According to DFT (PBEsol), the (201) GaNi surface [P2_13, #198] (spin-restricted) has a surface energy γ of 1.83 J/m2.
According to DFT (r2SCAN), CuO4Sc2 [I4_1/amd, #141] has a volumetric mass density of 4.38 g/cm³, an energy above the convex hull of competing phases of 175 meV/atom and a cohesive energy per atom of 6.13 eV/atom.